Compound  Space group  System  Functional  Lowest optical-branch frequency at the BZ center (negative for an imaginary mode) [1/cm]
TiZn2Si  P4/mmm, no. 123  (001) plane strained biaxially by -2%  r²SCAN  157.8
Sn4PbSe5  I4/m  at 8 GPa  GGA-PBEsol  40.86